First-principles data

compound; symmetry; case; theory; remark; net spin moment of the cell [μB]; largest spin moment on one atom [μB]
Mg₂ZnS₃; P3̄m1; Zn-site Al (AlZn), 1 in every 4 substituted; PBEsol+D3; doubtful; 0.329; 0.050
ordered InSe₀.₇₅S₀.₂₅; P3m1; In-site Cd (CdIn) (site 1 of 4), 1 in every 16 substituted; PBE+D3(BJ); doubtful; 0.204; 0.016
ordered Ba₀.₅Sr₀.₅TiO₃; I4mm; neutral Ba vacancy (VBa), 40 atoms per supercell; TPSS; -; 0.027; 0.052
Y2ScAlN4; R-3m; C substituting for N (next to 3 Al and 3 Y), 1 in 16; r²SCAN; -; 1; 0.423
ordered Ge₀.₂₅Sn₀.₇₅O₂; Immm; O-site N (NO) (site 3 of 3), 1 in every 16 substituted; GGA-PBEsol; -; 1; 0.299
MgHfSi2O7; C2; Cu substituting for Mg, 1 in 4; r²SCAN; -; 1; 0.714
Cd₃S₂Se; Cm; Se-site Bi (BiSe) (site 1 of 2), 25% Bi substitution; GGA-PBEsol; doubtful; 0.114; 0.032
tungsten telluride; -; Te-site Sb (SbTe) in a sheet, doped with 7.14% antimony, biaxially strained in-plane by +1%; GGA-PBEsol; doubtful: the moment doesn't fit the electron count, so bands are partly filled on this k-mesh; 0.537; 0.042